When the (311) facet of Mn3Nb12Sn (Fm-3, cubic) is calculated with r²SCAN, the E_surf is 2.34 J/m2.
When FMg2Se4V (Pm, monoclinic) is calculated with r2SCAN+rVV10, the calculated band gap is 0.00 eV.
We ran r2SCAN+rVV10 on N2S3Cl2 (thiodithiazyl dichloride) (P2_1, monoclinic) and found that its volume is 20.8 A^3/atom.
When NbNiSi (P-62m, hexagonal) is calculated with r²SCAN, the volume is 13.5 A^3/atom.